| compound | symmetry | system | theory | remark | result |
|---|---|---|---|---|---|
| SnGe(10-10) surface | P63/mmc | 10.7-Å-thick slab | r²SCAN | doubtful: it includes the strain energy of another functional's geometry | surface energy 0.50 J/m2 |
| Sn3Si3N8 | Pm | - | r²SCAN | doubtful | hole mass (harmonic mean over directions) 2.190 m_e |
| vacancy-ordered double perovskite cesium tin(IV) bromide | - | - | HSE06@PBE | - | theoretical band gap 2.47 eV |
| MnFeNi2 | I-4m2 | (100) surface, 7.1 Å film | LDA | - | magnetic moment 1.92 μB/atom |
| WMoSeTe3 | Pm | - | r²SCAN+rVV10 | - | theoretical band gap 0.87 eV |
| Si3P4 | I-43d | neutral P-on-Si antisite, 28-atom supercell, Si-rich conditions | PBE | - | formation energy 0.58 eV |
| CaF2-type nickel disilicide(111) surface | - | 12.4-Å-thick slab | PBEsol | - | surface energy 1.20 J/m2 |
| BaSnF4 | P4/nmm | sheet, 2 layers | LDA | - | ionization potential 5.85 eV |
| cubic aluminium phosphide(110) surface | - | 3.9-Å-thick slab | TPSS | doubtful: it includes the strain energy of another functional's geometry | surface energy 0.73 J/m2 |
| Sc2AlN3(10-10) surface | P-3m1 | 10.8-Å-thick slab | r²SCAN | doubtful: it includes the strain energy of another functional's geometry | surface energy 3.22 J/m2 |
| SrMgHfTiO6 | Pmm2 | - | PBEsol | - | mean distance from Mg to its 12 nearest neighbours 2.705 Å |
| orthorhombic tungsten diphosphide(100) surface | - | 9.5-Å-thick slab | PW91 | doubtful: it includes the strain energy of another functional's geometry | surface energy 2.37 J/m2 |
| L10 AuCu(110) surface | - | 12.3-Å-thick slab | PBE | - | work function 4.87 eV |
| Ga4PAs3 | R3m | Zn at the Ga position (site 1 of 4), doped with 25% zinc | PBEsol | - | lattice constant a 3.928 Å; lattice constant c 39.12 Å; mean distance from the doped site to its 4 nearest neighbours 2.430 Å; change in volume per atom -1.017 % |
| GaBP2 | R3m | neutral P vacancy (next to 3 B and 1 Ga), 28-atom cell | PBEsol | doubtful | theoretical widest gap near the Fermi level 0.415 eV; theoretical gap between filled and empty levels 0.000 eV |
| MgZnO2 | C2/m | Ag at the Zn position (site 2 of 2), 1-in-9 replacement | LDA | - | net spin moment of the cell 1 μB; largest spin moment on one atom 0.359 μB |
| Sn4SSe7 | Pm | neutral S-on-Sn antisite (site 3 of 4), 24-atom cell, μ_i = μ_i(pure element) | PET-OMat-S+D3(BJ) (machine-learned potential) | - | formation energy 2.29 eV |
| Ga3AlP2As2(11-20) surface | R3m | 9.8-Å-thick slab | LDA | - | ionization potential 5.29 eV |
| EuZn2Ge2 | P4/nmm | Cu substituting for Zn (4-fold site), 12.5% Cu | PBE | - | lattice constant a 4.325 Å; lattice constant c 10.57 Å; mean distance from the doped site to its 4 nearest neighbours 2.543 Å; change in volume per atom -1.323 % |
| LiBC5 | Amm2 | neutral C vacancy (site 3 of 3), 28-atom cell | PBE | - | density of states within about 0.4 eV of the Fermi level 0.114 states/eV per atom |
| Zn3CdS3Se | Cm | - | PBEsol | - | formation energy -0.71 eV/atom |
| Ga2AlAs3 | Imm2 | Zn at the Ga position, 1-in-10 replacement | PBE | doubtful: it includes the strain energy of another functional's geometry | substitution energy 1.06 eV |
| tungsten digermanide (WGe2) | I4/mmm | - | PBE | doubtful: it includes the strain energy of another functional's geometry | formation energy 0.08 eV/atom |
| Ta2V3CN4(110) surface | I4/mmm | 4.2-Å-thick slab | PET-MAD-S 1.6 (machine-learned potential) | - | surface energy 1.01 J/m2 |
| monoclinic GaAlO3(001) surface | - | 16.8-Å-thick slab | MACE-MPA-0 (machine-learned potential) | - | surface energy 1.87 J/m2 |
| Na2TaNbO6 | R3 | - | LDA | doubtful: it includes the strain energy of another functional's geometry | formation energy -2.87 eV/atom |
| Bi2O2Se | I4/mmm | (101) surface, 11.0 Å film | PBE | doubtful: it includes the strain energy of another functional's geometry | surface energy 0.34 J/m2 |
| Ga2Al4PAs5 | P3m1 | - | vdW-DF-cx | doubtful: it includes the strain energy of another functional's geometry | formation energy -0.44 eV/atom |
| KBa4Sb3O | Fmmm | La at the Ba position, 1-in-16 replacement | PET-OMat-S (machine-learned potential) | - | substitution energy -0.32 eV |
| Re2RuB2 | P4/mbm | - | PBEsol | - | density of states within about 0.4 eV of the Fermi level 0.590 states/eV per atom |
| Mo2GaC MAX phase | P63/mmc | N substituting for C, 25% N | PBEsol | - | density of states within about 0.4 eV of the Fermi level 0.608 states/eV per atom |
| NaBaP | P-62m | - | PBE+D3 | doubtful: the cell isn't fully relaxed | formation energy -0.84 eV/atom |